Computed values

Q: What does RPBE//rev-vdW-DF2 give for the CH3NCCH* + O* → CH2NCCH* + OH* step on the (10-11) surface of Ru?
A: The transition-state energy relative to the separately adsorbed reactants is 1.72 eV.

Task: estimate the rev-vdW-DF2 result for the (CH3)3CNH2* + O* → (CH3)3CNH* + OH* step on the (110) surface of Mo (remark: this method missed its lab check; a lower minimum lies just before the saddle).
Answer: transition-state energy relative to the separately adsorbed reactants 0.91 eV